DFT results

[r2SCAN] Pd4Ga [Cmmm] (remark: without LO-TO splitting): ω_max(Γ) = 237 cm^-1